Simulation summary

ZnTe [F$\bar{4}$3m], +2% (111) biaxial strain, out-of-plane dimension fixed by GGA-PBE => average nearest-neighbor distance 2.696 Å, shortest center-to-vertex distance in the Zn coordination polyhedron 2.696 Å, largest Zn–ligand distance in the first coordination shell 2.718 Å
Mg$_6$BSi$_2$ [P$\bar{6}$2m], in the unit cell of Ti$_6$BSi$_2$ by GGA-PBE => average nearest-neighbor distance 2.501 Å, average distance from the Mg site to its first coordination shell 2.722 Å
ZrSn2SSe5, sheet by GGA-PBE => average nearest-neighbor distance 2.680 Å, distance between the outermost atomic planes 3.240 Å, length of lattice vector a 3.808 Å, lattice parameter b 19.96 Å, mean Zr-site bond distance (CN = 6) 2.721 Å
WMoSi$_4$ [P2], +2% (001) biaxial strain, out-of-plane dimension fixed by GGA-PBEsol => average nearest-neighbor distance 2.599 Å, shortest center-to-vertex distance in the Si coordination polyhedron 2.587 Å, largest Si–ligand distance in the first coordination shell 2.712 Å
AlN, 2D form, in-plane ε$_{xx}$ = ε$_{yy}$ = -0.8% by GGA-PBE => average nearest-neighbor distance 1.796 Å, distance between the outermost atomic planes 0.000 Å, shortest center-to-vertex distance in the Al coordination polyhedron 1.796 Å, largest Al–ligand distance in the first coordination shell 1.796 Å
MoReTe$_4$, 2D form by GGA-PBEsol => average nearest-neighbor distance 2.685 Å, distance between the outermost atomic planes 4.039 Å, length of lattice vector a 3.363 Å, lattice parameter b 6.178 Å, mean Te-site bond distance (CN = 3) 2.727 Å
Mg3Zr2O7 [Cmc21], on the lattice of Mg3Ti2O7 by r²SCAN => average nearest-neighbor distance 1.953 Å, mean Zr-site bond distance (CN = 6) 2.054 Å
KNaH$_2$Te$_2$ [Pm], uniaxial [010] strain of +3.6%, laterally clamped by GGA-PBE => average nearest-neighbor distance 2.170 Å, shortest center-to-vertex distance in the Na coordination polyhedron 3.178 Å, largest Na–ligand distance in the first coordination shell 4.144 Å
cubic Ba$_2$BiTaO$_6$ [Fm$\bar{3}$m], +1% (110) biaxial strain, out-of-plane dimension fixed by GGA-PBEsol => average nearest-neighbor distance 2.237 Å, shortest center-to-vertex distance in the Bi coordination polyhedron 2.323 Å, largest Bi–ligand distance in the first coordination shell 2.338 Å
Rh2O3(III)-type In$_2$O$_3$, under +2.25% shear between [100] and [001] by r²SCAN => average nearest-neighbor distance 2.127 Å, shortest center-to-vertex distance in the O coordination polyhedron 2.106 Å, largest O–ligand distance in the first coordination shell 2.293 Å
SrRuO$_3$ [Pnma], under +1.5% shear between [010] and [001] by GGA-PBEsol => average nearest-neighbor distance 2.081 Å, shortest center-to-vertex distance in the Ru coordination polyhedron 1.982 Å, largest Ru–ligand distance in the first coordination shell 1.987 Å
CdZnO$_2$ [R3m], +3% (10$\bar{1}$0) biaxial strain, out-of-plane dimension fixed by GGA-PBE => average nearest-neighbor distance 2.078 Å, shortest center-to-vertex distance in the Zn coordination polyhedron 2.003 Å, largest Zn–ligand distance in the first coordination shell 2.118 Å